## Ga4P3N (Pm-3m, No. 221)
GGA-PBEsol results
remark: doubtful: the cell and its end members may not have kept one structure
energy of mixing from GaN and GaP in the Fm-3m structure: 255.7 meV/atom